Computed values

Task: estimate the HSE06 result for orthorhombic GaTeCl (Pnnm).
Answer: calculated min. direct gap 3.15 eV

Q: What does DD-RSH-CAM with spin-orbit coupling give for MgZnSeS (P3m1)?
A: The calculated band gap is 3.9 eV.